Computed values

r2SCAN + SOC run on TlAgMgSe2 [Cmme] finished: valence spin splitting = 0.00 meV, valence spin splitting coefficient α = 0.00 eV Å, conduction spin splitting = 0.00 meV, conduction spin splitting coefficient α = 0.00 eV Å
r2SCAN+rVV10 run on Sr2YbSbBr3 [P4/mmm] finished: electron mass (in the ab plane) = 0.51 m_e, electron mass (along c) = 0.33 m_e
DFT (r2SCAN) run on MoCr [Imma] finished: formation energy = 0.16 eV/atom
r2SCAN+rVV10 run on BaZrAs2 [R-3m] finished: interband ε2 (3 eV) = 8.6, interband ε2 (5 eV) = 9.9